Q: What does GW (G0W0@HSE06) give for BeCdSe₂ (space group Cm, No. 8) (at 1 GPa)?
A: The calculated lowest direct bandgap is 3.020 eV.

Q: What does r²SCAN give for Ag₃In₂GaO₆ (space group C2/m, No. 12) (remark: doubtful)?
A: The harmonic average of the effective mass of holes over crystal directions is 0.920 m0.

Task: estimate the r²SCAN result for Sc3CoAu2 (space group P4/mmm).
Answer: speed of sound (shear waves, polycrystal) 2.242 km/s and Θ_D (elastic) 284.6 K

Q: What does OFR2 give for LiGaSSe (space group I2₁2₁2₁, No. 24)?
A: The E_form is -1.03 eV/atom.